First-principles data

Task: estimate the PET-MAD-S 1.6 (machine-learned potential) result for NbMo7C4 in No. 156.
Answer: transverse speed of sound in a polycrystal 3.416 km/s and elastic Debye temperature 487.6 K

Q: What does Stillinger-Weber (force field) give for Zn2CdHgS4 in No. 111?
A: The transverse speed of sound in a polycrystal is 2.274 km/s and the elastic Debye temperature is 270.2 K.